DFT results

Task: estimate the r2SCAN on HSE06 geometries result for Ge on Al's site next to O on N's site in wurtzite AlN (P63mc) (charge +1, spin 1/2, about Cs symmetry, nucleus: N with 1 Ge at 1.90 Å and 3 Al at 1.90 to 1.93 Å, 1.9 Å from the atom with the most spin) (remark: this charge is never the stable one; in a test radical the isotropic part was over 25% off the all-electron value).
Answer: ¹⁴N Fermi contact hyperfine constant 33.0 MHz and ¹⁴N anisotropic hyperfine constant b (A∥ = a + 2b) 5.67 MHz

Q: What does HSE06 give for a substitutional titanium impurity at the boron site (TiB) in c-BN (charge -1, spin 1, about Td symmetry, nucleus: N with 4 B at 1.53 to 1.57 Å, 4.0 Å from the atom with the most spin, mean of 12 alike)?
A: The ¹⁴N Fermi contact hyperfine constant is 1.10 MHz, the ¹⁴N anisotropic hyperfine constant b (A∥ = a + 2b) is 0.12 MHz, the ¹⁴N NQCC is -0.57 MHz, the ηQ is 0.03, the local spin population from Voronoi analysis is 0.003 electrons and the site-projected net spin of s character (PAW sphere) is 0.001 electrons.

Task: estimate the PBEsol on HSE06 geometries result for a substitutional mercury impurity at the silicon site (HgSi) in β-N4Si3 (P63/m) (charge -3, spin 1/2, about Cs symmetry, nucleus: N with 2 Si at 1.65 Å and 1 Hg at 2.21 Å, 2.21 Å from the atom with the most spin) (remark: this charge is never the stable one).
Answer: ¹⁴N Fermi contact hyperfine constant 17.9 MHz, ¹⁴N anisotropic hyperfine constant b (A∥ = a + 2b) 7.69 MHz, ¹⁴N NQCC -1.37 MHz and local spin population from Voronoi analysis 0.148 electrons

Task: estimate the DD-PBE0 on HSE06 geometries result for a cadmium–indium defect pair (CdGa–InGa) in alpha-GaN (charge 0, spin 1/2, about Cs symmetry, nucleus: N with 2 Ga at 1.89 Å, 1 In at 2.11 Å and 1 Cd at 2.14 Å, 3.39 Å from the atom with the most spin).
Answer: ¹⁴N Fermi contact hyperfine constant 6.45 MHz, ¹⁴N anisotropic hyperfine constant b (A∥ = a + 2b) 7.79 MHz, ¹⁴N NQCC 0.90 MHz and local spin population from Voronoi analysis 0.153 electrons